We ran r2SCAN meta-GGA on Be2PN3 in Cmc21 and found that its hole effective mass along [010] is 0.87 m_e, its mh* along a is 1.0 m_e and its hole mass parallel to the c-axis is 1.3 m_e.